Computed values

additional B atom in a-Ta₃₆Si₁₄N₅₀, one cell, lowest-energy site, Ta neighbor distances 2.15, 2.16, 2.17, 2.17, 2.21, 2.22 Å by DFT-r2SCAN (remark: a most stable site has a host atom moved to another place, and a lower one may have been missed; a learned potential made the glass) -> vibrational frequency of B in the fixed host (lowest of three modes) 714 cm⁻¹, vibrational frequency of B in the fixed host (middle of three modes) 751 cm⁻¹, vibrational frequency of B in the fixed host (highest of three modes) 786 cm⁻¹